Simulation summary

Crystal; Space group; System; Theory; Remark; EA [eV]; observed
orthorhombic BiSbS2I2; Pmc21, No. 26; sheet, 1 layer thick; HSE06@PBE; -; 4.24; -
monoclinic aluminum monoselenide; C2/m, No. 12; sheet, 1 layer thick; r2SCAN+D3(BJ); -; 3.37; -
(010)-oriented calcium acetylide-II surface; C2/c, No. 15; 6.1-Å-thick slab; PBE0@PBE; -; 2.12; -
3R-tungsten disulphide; R3m, No. 160; sheet, 2 monolayers; HSE06@PBE; doubtful; 3.59; -
(0001)-oriented phenacite-type germanium(IV) nitride surface; -; 4.6-Å-thick slab; PBE+D3; -; 5.72; -
cadmium(II) chloride; -; point defect Br_Cl in a sheet, 1 out of 24; PBEsol; -; 3.97; -
(001)-oriented diamond cubic silicon surface; Fd-3m, No. 227; hydrogen-terminated film, 13.7 Å thick; HSEsol; -; 3.73; -
Al4C2Si; -; (11-20) film, roughly 7 angstroms thick, using the ordered phase's crystallographic axes, outermost silicon atoms replaced by tin; PBE+D3(BJ); -; 4.06; -
(110)-oriented tetragonal Rb4HCl3 surface; P4/mmm, No. 123; 16.1-Å-thick slab; LDA; -; 1.35; -
HfZrSe2S2; -; sheet; optB88-vdW; -; 5.49; -
(110)-oriented rutile titania surface; -; 13.0-Å-thick slab; PBE0+D3(BJ)-ATM; -; 4.44; TiO2 (rutile, P42/mnm): electron affinity = 4 eV (single crystal, derived from Au barrier height, assuming effective mass 9 m0, Au Schottky barrier)
4H-tin(IV) sulfide; -; sheet, 3 monolayers; HSEsol; -; 5.20; SnS2 (P-3m1): electron affinity = 4.2 eV